At the r²SCAN+SOC level, the (110) surface of BaLa2Zn3 in P4/mmm (10.7 Å film) shows an E_vac − EF of 2.75 eV.
According to r²SCAN+D3(BJ)-ATM, NaBTiO4 in I-4, #82 has a calculated direct band gap of 4.680 eV.
According to GGA-PBEsol, the (110) facet of ZrSnTe4 in Imma, #74 (5.6 Å thick layer) has an E_vac − EF of 4.87 eV.
According to HSE, a neutral Pt_i center in BaPtAl6 in P4/mmm, #123 (32-atom supercell) has a near-Fermi-level density of states (DOS, window half-width ≈ 0.4 eV) of 0.234 states/eV per atom.